DFT results

| Formula | Case | Theory | Remark | Result |
|---|---|---|---|---|
| an O vacancy near the interface of nitrided SiO2 on the polar faces of 4H-SiC | 4.6 Å into the amorphous SiO2 from interface 1, the Si face, (0001), of 4H-SiC against nitrided SiO2, at a site bonded to 2 Si | HSE06 hybrid DFT | one site in one model | net spin moment (charge state +1) 1 μB; shortest distance across the vacancy, Si-Si (charge state +1) 4.33 Å; largest Hirshfeld spin of one atom, on Si (charge state +1) 0.66 μB |
| interstitial H near the interface of amorphous SiO2 on amorphous InGaZnO4 (model 2) | 0.2 Å into the amorphous InGaZnO4 from interface 1, bonded to 1 O at charge +1, bonded to 1 In + 1 Zn at charge -1 | HSE06 hybrid DFT | one site in one model | net spin moment (charge state -1) 0.00 μB; length of the H atom's shortest bond, to In (charge state -1) 1.763 Å; intrinsic atomic orbital (IAO) charge of the H atom (charge state -1) -0.32 e |
| O3≡Si• dangling bond near the SiO2/Si(110) interface | d_int = 4.3 Å (in a-SiO2, from interface #2) | HSE06 hybrid DFT | one site in one model | net spin moment (charge state +1) 0.00 μB; length of the Si atom's shortest bond, to O (charge state +1) 1.567 Å; intrinsic atomic orbital (IAO) charge of the Si atom (charge state +1) 1.84 e |
| an O vacancy with added N near the interface of amorphous Al2O3 on amorphous InGaZnO4 | 5.1 Å into the amorphous Al2O3 from interface 2 | HSE06 hybrid DFT | one site in one model | net spin moment (charge state +1) 0.00 μB; length of the N atom's shortest bond, to O (charge state +1) 1.548 Å; intrinsic atomic orbital (IAO) charge of the N atom (charge state +1) -0.67 e |